- Sr$_{2}$Sc$_{4}$SO$_{7}$ (#12): r2SCAN meta-GGA average distance between O and its 2 nearest neighbours 2.123 Å, average distance between S and its 2 nearest neighbours 2.552 Å